First-principles data

According to optB88-vdW//rev-vdW-DF2, the reaction RhCp(CO)2* → Rh(CO)2* + (Cp)* on Rh(111) precovered with 5.1 H per nm² (in-plane cell area 1.57 nm²) (remark: the same calculation in rev-vdW-DF2 missed its lab check on clean surfaces' barriers; only an estimate, as no saddle converged; DFT didn't follow the whole path) has an activation barrier from the adsorbed reactant of 0.56 eV and an energy of the transition state relative to the gas-phase reactant of -2.57 eV.
According to PBEsol on rescaled r2SCAN geometries, the O_{i} defect in orthorhombic Ni2Si (dinickel silicide) [#62] (p(H2O) = p(H2) = 1 bar, assuming no compound formation) (remark: not checked against measurements) has a log10 of the solubility in O atoms per host atom (100 °C) of -36.6, a log10 of the solubility in O atoms per host atom (400 °C) of -21.3 and a log10 of the solubility in O atoms per host atom (800 °C) of -14.0.
At the PBE0-D3(BJ) level, the gas-phase reaction Ta(OEt)5 → Ta(OH)(OEt)4 + C2H4 shows a magnitude of the transition state's imaginary frequency of 1605 cm-1, a C-H distance in the transition state (breaking bond) of 1.289 Å, a O-C distance in the transition state (breaking bond) of 2.067 Å and a O-H distance in the transition state (forming bond) of 1.412 Å.
According to r²SCAN, a freestanding [100]-oriented nanowire, 1.84 nm in diameter, of cubic RhAl (rhodium aluminide) [#221] (60-atom Al30Rh30 repeat unit) has a share of the bulk's bonds lost in the ideal cut (bonds of up to 3.09 Å) of 14 % and a share of undercoordinated atoms in the ideal cut of 47 %.
According to PBEsol ΔSCF on r2SCAN+rVV10 geometries, a surface Cu atom (bonded to 9 Cu, and to Cl of the adsorbate; level with the adsorbate-free surface's top heavy atom; one of 3 alike) beside reacted SiCl2 (split into ClSi (on Cu) and Cl (on Cu)) on adsorbate-free Cu (111) facet (coverage 1.14 × 10¹⁴ cm⁻²) (remark: its lab check passed, but had no case like this; other products may be lower) has a core-level Cu 2p3/2 binding energy (from the Fermi level, calibrated to one measured line) of 932.57 eV and a core-level Cu 2p3/2 binding-energy shift (relative to the substrate's own line) of -0.24 eV.
At the HSE level, the Mo_{i} defect in monoclinic hafnium oxide (charge -1, spin 1/2, about C1 symmetry, nucleus: O with 4 Hf at 2.12 to 2.33 Å and 1 Mo at 2.36 Å, 2.36 Å from the atom with the most spin) shows a principal ¹⁷O hyperfine value (smallest in size) of -13.0 MHz, a principal ¹⁷O hyperfine value (middle in size) of -15.2 MHz, a principal ¹⁷O hyperfine value (largest in size) of -17.2 MHz and a core-polarization part of the isotropic ¹⁷O hyperfine coupling of 1.31 MHz.
At the r2SCAN+rVV10 level, a surface Ru atom (bonded to 9 Ru, and to 2 O of the adsorbate; 0.1 Å above the adsorbate-free surface's top heavy atom; one of 2 alike) beside reacted O3 (split into 3 × O (on Ru)) on adsorbate-free Ru (0001) facet (coverage 0.99 × 10¹⁴ cm⁻²) (remark: other products may be lower) shows a shortest bond length Ru-Ru of 2.62 Å, a longest bond length Ru-Ru of 2.85 Å, a shortest bond length Ru-O (to the adsorbate) of 2.01 Å and a longest bond length Ru-O (to the adsorbate) of 2.03 Å.
At the r2SCAN ΔSCF on HSE06 geometries level, a Si atom (bonded to 4 O at 1.58 to 1.71 Å; 2.6 Å from the defect's centre; 0.1 Å into the amorphous Al2O3 from the interface) at an O vacancy (charge +2; 0.5 Å into the amorphous SiO2 from the interface) in a stack of non-crystalline Al2O3 layer over a non-crystalline SiO2 underlayer (remark: atoms' shifts narrowly missed their lab check; one small model of the interface; the frozen core made Si's shifts 12% too large in test molecules) shows a core-level Si 2p binding-energy shift (relative to the same atom without the defect) of 1.92 eV.
According to HSE06 on r2SCAN geometries, InAs (F-43m) with C on 3.7% of the As sites (6.6×10²⁰ cm⁻³) (periodic array of neutral dopants, at the undoped r2SCAN+rVV10 lattice, no spin-orbit coupling) (remark: this method missed its lab check) has a rise of the absorption edge (undoped host with as many holes in rigid bands) of 0.414 eV, an optical effective mass (undoped host with as many holes in rigid bands) of 0.457 m_e and a unscreened plasma energy (undoped host with as many holes in rigid bands) of 1.41 eV.
At the rev-vdW-DF2//r2SCAN+rVV10 level, the etch reaction ZnCl2(s) + 2 NMe3(g) → ZnCl2(NMe3)2(g) of bulk ZnCl2 [Pna21] (remark: only r2SCAN+rVV10 has a lab check's verdict) shows an overall reaction energy per atom removed of -0.59 eV.
According to ωB97M-V//r2SCAN+rVV10, the reaction [C4H9O3P]H* + Ru(EtCp)(dmpd) → [C4H9O3P]Ru(EtCp)* + Hdmpd (Ru(EtCp)(dmpd) = (2,4-dimethylpentadienyl)(ethylcyclopentadienyl)ruthenium) at a full inhibitor layer of butylphosphonic acid (bound by BuPO3H2 + OH* → PC4H10O3* + H2O; 0.7 per nm²) on model SiOCH: methylated a-SiO2, 2.8 Si-CH3 nm⁻², 1.4 OH nm⁻² (A = 1.45 nm² per cell) (remark: not checked against measurements; one patch of a glass that a learned potential made; the slab may have a lower form; the top may be a constrained point on the way into the layer) has a transition-state energy (relative to the separated reactants) of 0.82 eV.
At the GGA-PBEsol level, W-vacancy-assisted migration of W-site Mg in W (tungsten) (path: the lowest for long-range travel) shows a migration barrier of 1.77 eV.
According to ωB97M-V without VV10//ωB97X-D3(BJ), gaseous RhH(OAc)2 (name: bis(acetato)hydridorhodium) has a dipole moment of 0.56 D.
According to rev-vdW-DF2, Al(CH3)2Cl2 on Al/Ni-terminated NiAl(110) has a shortest bond from adsorbate Cl to surface Al of 2.42 Å, a Al-C bond length within the adsorbate of 1.95 Å and a Al-Cl bond length within the adsorbate of 2.32 Å.
At the rev-vdW-DF2 on r2SCAN+rVV10 geometries level, the reaction Al-O + NH3 → Al-NH2 + H-O of one molecule with one Al-O bond in a-Zr2Al2O7 (single typical site, bond length 1.85 Å, target Al coordination: 6 O, leaving O coordination: 2 Al and 1 Zr, angles to the bond at O: 111°, 114°) (remark: not checked against measurements; a learned potential made the glass; other bonds change too; the search is unsure in glasses with a metal) shows an energy of the molecule beside the bond before it reacts (relative to the free gas and the empty glass) of 2.42 eV.
At the r2SCAN-D4//ωB97X-D3(BJ) level, the gas-phase dissociative electron attachment e⁻ + MoO3 → MoO2⁻ + O (remark: not checked against measurements) shows a thermochemical threshold energy at 0 K of 4.11 eV.